First-principles data

* hydroxylated monoclinic HfO2(-111), with 2.3 terminal OH and 2.3 bridging OH per nm², surface Hf atom (bonded to 6 O, and to N of the adsorbate; 1.8 Å below the adsorbate-free surface's top heavy atom; one of 2 alike) beside the adsorbed product of the step O-Hf(NMe2)3* + H2O → O-Hf(NMe2)2(OH)* + HNMe2 (earlier: Hf(NMe2)4 binds at O-H and loses NMe2 as HNMe2), coverage 0.76 per nm²: HSE06 ΔSCF on r2SCAN+rVV10 geometries (remark: its lab check passed, but had no case like this; its calibration, in a metal, may not carry over; the product may have lower forms; less sure for a transition metal in a compound) core-level Hf 4f7/2 binding energy (from the vacuum level of the adsorbate-free surface, calibrated to one measured line) 21.34 eV